crystal, symmetry, case, functional, calculated E_gap [eV]
LaGdUO6, P-3m1, -, DFT-HSE06, 3.04
Ba4MgHf3O11, Pmmm, -, DFT-r2SCAN, 2.16
rhombohedral O6 Rb3 Sb1 Th1, "R3̄c, no. 167", -, DFT-HSE06, 3.66
Sr7Mg5Cd12As16, P-3m1, -, G0W0 with spin-orbit coupling, 1.16
hexagonal ordered Mg₀.₅Cd₀.₅Zr₈C₄Te₃, "P6̄, no. 174", -, DFT-r2SCAN, 0.00
triclinic C11 O20 S2, "P1̄, no. 2", -, r2SCAN+rVV10, 5.05
orthorhombic O8 S2 Si1, "Pnnm, no. 58", start: r²SCAN, GW (G0W0@r2SCAN), 8.27
LaTaO4, P21, -, DFT-HSE06, 4.98
Y5W2O12, C2/m, -, r2SCAN+U, 1.26
triclinic Lu16 O23, "P1, no. 1", -, DFT-r2SCAN, 1.61
Pt4Cu4Be8H, P4mm, no spin, DFT-r2SCAN, 0.00
trigonal As2 O6 Sr1, "P3̄1m, no. 162", -, SCAN, 4.26
Ga2W6N9, P-62m, -, DFT-r2SCAN, 0.00
RaLaY4O8, Pmn21, -, DFT-r2SCAN, 0.00
tetragonal As1 Ga1 Rh3, "P4/nmm, no. 129", -, DFT-r2SCAN, 0.00
monoclinic Li2 Na1 O12 Si4 V1, "P2₁, no. 4", -, DFT-HSE06, 4.67